Compound	Symmetry	Case	Theory	Remark	Result
IrCo2Ni	P4/mmm, no. 123	-	MACE-MPA-0 (machine-learned potential)	-	elastic constant C44 155.2 GPa; Poisson's ratio (Hill average) 0.265; longitudinal speed of sound in a polycrystal 5.623 km/s; transverse speed of sound in a polycrystal 3.180 km/s; elastic Debye temperature 458.9 K
IrCoSi4	R-3m, no. 166	at 2 GPa	GGA-PBEsol	-	density of states within about 0.2 eV of the Fermi level 0.330 states/eV per atom
BiSbSeTe2	-	2D form	PBE+rVV10L	doubtful	ionization potential 5.2 eV
Cr2As2O7	C2/m, no. 12	-	PBE+U	-	largest spin moment on one atom 3.750 μB